DFT results

A scandium substitutional on aluminum adjacent to a vacancy on the aluminum sublattice (Sc_Al–V_Al) in 2H-aluminum nitride (charge -1, spin 1, about Cs symmetry, nucleus: N with 2 Al at 1.79 Å and 1 Sc at 1.96 Å, 3.29 Å from the atom with the most spin) was studied in HSE06, where its nitrogen-14 hyperfine interaction tensor eigenvalue closest to zero equals 2.35 MHz, its nitrogen-14 hyperfine interaction tensor eigenvalue with the middle absolute value equals 2.81 MHz, its principal ¹⁴N hyperfine coupling constant of largest magnitude equals 11.4 MHz and its core-polarization contribution to the ¹⁴N isotropic hyperfine coupling constant equals -3.08 MHz.